Simulation summary

crystal & symmetry & case & functional & remark & μ_Mo in the PAW sphere at defect charge state q = +1 [Bohr magnetons] \\
\hline
cubic SrTiO3 & Pm-3m & Mo on Sr's site & r2SCAN & the spin is unsure & 2.46 \\